Calculated properties

Task: estimate the PET-OMAD-S (machine-learned potential) result for Cu_i (q = 0) in RuCu3Al6 (P3m1, #156) (40-atom cell, from the pure elements).
Answer: formation energy -0.38 eV

Q: What does r²SCAN+D3(BJ)-ATM give for SrCuInS3 (P21/m)?
A: The electron effective mass is 0.27 m_e.

Q: What does DFT-LDA give for Fe substituting for Al (next to 5 Al, 4 Ni and 4 Pt) in RhPtNiAl3 (P4mm) (1 in 12)?
A: The density of states N(E) averaged over approximately E_F ± 0.4 eV is 0.510 states/eV per atom, the spin polarization around the Fermi energy is -25.45 %, the net spin magnetization integrated over the cell is 3.049 μB and the largest atomic spin magnetic moment is 2.646 μB.

Task: estimate the HSE result for Li_Mg in MgLaPd4In2 (R-3m, #166) (1 in 4).
Answer: density of states N(E) averaged over approximately E_F ± 0.4 eV 0.395 states/eV per atom

Task: estimate the r²SCAN result for a (001)-oriented surface of Zr2ZnN (Cmcm, #63) (6.6 Å film).
Answer: E_vac − E_F 3.48 eV

Task: estimate the r²SCAN result for Zr_Hf (q = 0) in HfZrCr4 (F-43m, #216) (24-atom cell).
Answer: mean outward NN displacement Δr around the defect 0.006 Å and largest displacement magnitude among host-lattice atoms 0.009 Å

Q: What does r²SCAN give for Cd substituting for Pd (site 1 of 3) in Sr2Pd4InAs3 (C222) (1 in 12)?
A: The energy of substitution is 0.53 eV.

Task: estimate the DFT-LDA result for orthorhombic LuGaO3 (remark: doubtful: it includes the strain energy of another functional's geometry).
Answer: ΔE_f -3.04 eV atom⁻¹

Task: estimate the GGA-PBEsol result for the (010) surface of MgPb2SSe2 (Imm2) (8.8 Å film).
Answer: electron affinity (EA) 3.58 eV

Q: What does revTPSS give for a (110) thin film of AgBr (about 14 Å thick)?
A: The ionization potential (IP) is 5.30 eV.

Task: estimate the LAK result for Nb_Ta (site 2 of 2) in K2BaTa3O9 (P-3m1, #164) (1 in 6).
Answer: density of states N(E) averaged over approximately E_F ± 0.4 eV 0.147 states/eV per atom

Q: What does r²SCAN give for TiRh5As (P4/mmm, #123)?
A: The a is 3.900 Å and the unit cell dimension c is 6.733 Å.